First-principles data

[r2SCAN+rVV10] Ho2Ni2In (Cmmm): ΔHf = -0.58 eV/atom
[r2SCAN] Fe3GaGe2 (P6/mmm), (0001) surface: work function Φ = 5.09 eV
[r2SCAN] zinc(II) nitrate (Zn(NO3)2) (Pa-3): bulk modulus = 50 GPa
[r2SCAN] LaTaN3 (P21/c), (100) surface (remark: perhaps lowered by a distortion): surface energy σ = 1.37 J m⁻²
[the study of adsorption in HSE06+D4 (starting from r2SCAN's structures)] Sr3Au3Al2(010) surface (Cmcm): E_ads of COOH (HSE06+D4) = -1.54 eV, adsorption energy of COOH relative to that of HCOO at the HSE06-D4 level = 1.95 eV, E_ads of HCOO (HSE06+D4) = -3.49 eV
[r2SCAN] Sc12Co5Al (Immm): crystal density = 4.14 g/cc, decomposition energy (negative if stable) = 17 meV atom⁻¹, cohesive energy = 4.41 eV/atom, electronic density of states at the Fermi level N(EF) = 0.74 per eV per atom
[r2SCAN+rVV10] CrOF(001) surface (Pmmn): ionization potential (IP) = 6.97 eV
[the study of a defect (r2SCAN, against HSE06's band edges)] orthorhombic yttrium tungstate (Pbcn), lithium at an interstitial site: E_form (mid-gap Fermi level, growth conditions favoring the defect) = 0.27 eV, formation energy of the interstitial with the Fermi level at midgap, referenced to the pure element = -2.64 eV
[band alignment in G0W0 (on r2SCAN's bands)] ordered Mg0.2Zn0.8Te(10-10) surface (P3m1): IP (G0W0) = 6.33 eV, electron affinity χ at the G_0W_0 level = 3.72 eV, G0W0 driving force for photocatalytic hydrogen evolution at pH 7 = 0.30 eV, G0W0 driving force for oxygen evolution at pH 7 = 1.08 eV, G₀W₀ minimum band-edge margin for overall water splitting at neutral pH on the lowest-energy surface = 0.30 eV
[r2SCAN] monoclinic Nb6C5 (C2/m), (131) surface: DFT-r2SCAN adsorption energy of atomic oxygen = -1.552 eV
[r2SCAN] NiRu5Al6 (Immm): crystal density = 7.70 g/cc, decomposition energy (negative if stable) = 8 meV atom⁻¹, cohesive energy = 5.55 eV/atom, electronic density of states at the Fermi level N(EF) = 0.65 per eV per atom
[r2SCANh] Zn16ZrSi7O32 (I-4): calculated energy gap = 4.32 eV
[r2SCAN] LaAg2 (Imma): calculated energy gap = 0.00 eV
[r2SCAN] ScCuIn2 (Cmcm): crystal density = 7.12 g/cc, decomposition energy (negative if stable) = 58 meV atom⁻¹, cohesive energy = 3.51 eV/atom, electronic density of states at the Fermi level N(EF) = 0.44 per eV per atom
[r2SCAN] ZrTi4N(100) surface (C2/c): work function Φ = 3.61 eV
[r2SCAN] TiNbBe4 (F-43m): volume = 11.3 Å3/atom